β′-Mg9Si5: theory against experiment

Lattice constant a: calculated: DFT (r2SCAN) 7.142 Å | experiment: 7.15 Å (β′)
Lattice constant c: calculated: DFT (r2SCAN) 12.29 Å | experiment: 12.15 Å (β′)